Simulation summary

Task: estimate the PBEsol result for Ge1 S2 in Pna21.
Answer: static relative permittivity 9.6

Task: estimate the PET-OMat-S (machine-learned potential) result for HfPdCuSi2 in I-4m2.
Answer: modulus of rigidity (Hill average) 49.55 GPa, VRH Young's modulus 134.3 GPa, single-crystal elastic constant C11 179.2 GPa, single-crystal elastic constant C12 138.7 GPa, single-crystal elastic constant C13 132.2 GPa and single-crystal elastic constant C33 243.3 GPa

Task: estimate the r2SCAN+D3(BJ)+SOC result for H6 Hg1 Ru1 Sr1 in R3m.
Answer: harmonic mean of the directional hole effective masses 3.303 m0

Q: What does SevenNet-0 (machine-learned potential) give for As1 Ca1 In1 O1 in P63mc?
A: The bulk modulus B0 is 43 GPa.

Task: estimate the HSE12s result for As3 Co2 Ni3 Pd1 in Amm2.
Answer: density of states within about 0.4 eV of the Fermi energy 0.245 states/eV per atom

Q: What does HISS+SOC give for La2CuGe in Fm-3m?
A: The mean atomic volume is 25.7 Å^3/atom.

Task: estimate the rVV10 result for As1 Br4 Sb3 Te4 in Cm.
Answer: average distance from the Br site to its 3 nearest neighbors 3.092 Å

Q: What does PBEsol give for B1 Pt2 in P63/mmc (+0.75% (0001) biaxial strain) (remark: without LO-TO splitting)?
A: The highest-frequency Γ mode without LO–TO splitting is 529 cm-1.

Task: estimate the HSE06 result for Br3 Cd2 Cl3 in C2 (1 GPa).
Answer: calculated electronic band gap 3.69 eV

Q: What does MACE-MPA-0 (machine-learned potential) give for Nb1 O4 Sr2 in I4/mmm (remark: without LO-TO splitting)?
A: The highest-frequency Γ mode without LO–TO splitting is 556 cm-1.

Task: estimate the r2SCAN+D3(BJ)-ATM result for Ba2 F8 Sn1 in C2/m (remark: doubtful).
Answer: harmonic mean of the directional hole effective masses 2.771 m0

Q: What does PET-OMat-S (machine-learned potential) give for Co1 Ru1 Sc1 Zr1 in P4mm (+2.4% (100) biaxial strain) (remark: without LO-TO splitting)?
A: The highest-frequency Γ mode without LO–TO splitting is 275 cm-1.

Task: estimate the PBEsol result for In1 O4 Ta1 in Cmmm (using the GaTaO4 cell parameters).
Answer: lowest q = 0 optical phonon frequency ν_opt (minus sign if imaginary) -142.7 cm-1

Q: What does TM give for Ir1 Mo1 Pt1 W1 in Pmmm?
A: The density of states within about 0.2 eV of the Fermi energy is 0.585 states/eV per atom and the average Fermi velocity is 4.912 10⁵ m/s.

Task: estimate the PET-OMat-S (machine-learned potential) result for Pd1 Zn2 in P-3m1.
Answer: mean atomic volume 15.2 Å^3/atom

Task: estimate the HSE06 result for Al1 Ba1 Zn3 in I4mm.
Answer: lowest q = 0 optical phonon frequency ν_opt (minus sign if imaginary) 61.93 cm-1

Task: estimate the r2SCAN result for orthorhombic perovskite SrZrO3 in Pnma (+2% (001) biaxial strain).
Answer: a-axis lattice constant 5.956 Å, unit cell dimension b 8.373 Å, c 5.702 Å, density 5.299 g/cm³, avg. NN distance rNN 2.197 Å and shortest center-to-vertex distance in the O coordination polyhedron 2.103 Å
Experimentally, SrZrO3 (perovskite, Pnma) has a = 4.1 Å (on the paper's own axes). Experimentally, unstrained SrZrO3 (Pnma) has a density of 5.48 g/cm³.

Task: estimate the MACE-MPA-0+D3(BJ) (machine-learned potential) result for Cd1 Hg1 Te7 Zn5 in R3m.
Answer: lowest q = 0 optical phonon frequency ν_opt (minus sign if imaginary) 16.15 cm-1

Task: estimate the PBEsol result for AgScIrPt in F-43m.
Answer: density of states within about 0.2 eV of the Fermi energy 0.630 states/eV per atom, average Fermi velocity 4.605 10⁵ m/s, orientationally averaged unscreened plasma frequency 5.298 eV and product of resistivity and electron mean free path, averaged over directions 9.883 10⁻¹⁶ Ω m²

Q: What does PBEsol give for TeO3 in R-3c (-4.5% biaxial strain in the (11-20) plane) (remark: without LO-TO splitting)?
A: The highest-frequency Γ mode without LO–TO splitting is 837 cm-1.

Q: What does HSE06 give for MoN2 in P63/mmc (-2.4% uniaxial strain along [11-20])?
A: The calculated electronic band gap is 1.54 eV.

Q: What does PBEsol give for Na2SiP2 in Ibam?
A: The formation energy from the elements is -0.41 eV atom⁻¹.

Q: What does HSE06 give for Se1 Sn6 Te5 in C2/m (remark: doubtful: the gap is so narrow that the bands may be inverted)?
A: The conduction-band effective mass is 0.11 m0.

Q: What does r2SCAN give for Ag1 Mg6 Sn1 in P4/mmm?
A: The formation energy from the elements is -0.10 eV atom⁻¹.